- Y$_3$C$_2$ (R-3m, rhombohedral): BEEF-vdW formation energy -0.36 eV/atom
- CsFeF$_6$ (R-3m, rhombohedral): GGA-PBEsol (remark: doubtful: two programs disagree under PBEsol) formation energy -2.21 eV/atom
- BaIrGeO$_6$ (P312, trigonal): MACE-MPA-0 (machine-learned potential) (remark: not the ground state) formation energy -1.71 eV/atom
- Y$_3$Fe$_2$Zn (P4/mmm, tetragonal): PET-OMat-S (machine-learned potential) formation energy 0.00 eV/atom
- InGa2P2As (Cm): LAK (remark: doubtful: it includes the strain energy of another functional's geometry) formation energy -0.49 eV/atom
- BaAuGe (P-6m2, hexagonal): SCAN formation energy -0.83 eV/atom
- Cd$_4$S$_2$SeTe (R3m, rhombohedral): PET-MAD-S 1.6 (machine-learned potential) formation energy -0.72 eV/atom
- Au$_2$CdSiSe$_2$Te$_2$ (Fmm2, orthorhombic): DFT-LDA formation energy -0.10 eV/atom
- AgZn2GaO4 (I-42m): r²SCAN formation energy -1.47 eV/atom
- Li2GeSSe2 (Cmc21): PET-OMat-S (machine-learned potential) formation energy -0.82 eV/atom
- Ba$_3$Sr$_2$CaSi$_2$Cl$_4$ (C2, monoclinic): PET-OMat-S (machine-learned potential) formation energy -1.49 eV/atom
- Ag$_4$Cu$_4$Bi$_3$Sb (P-43m, cubic): r2SCAN+rVV10 (remark: doubtful: it includes the strain energy of another functional's geometry) formation energy 0.13 eV/atom
- RhPt$_2$Al$_2$ (P-3m1, trigonal): vdW-DF3-opt1 formation energy -0.85 eV/atom
- Bi$_8$PdRh$_3$ (C2/m, monoclinic): r²SCAN formation energy -0.14 eV/atom
- Ca$_2$HgI$_4$ (R-3m, rhombohedral): vdW-DF2 formation energy -1.71 eV/atom
- BaEuIr2Ge6 (Amm2): r²SCAN formation energy -0.60 eV/atom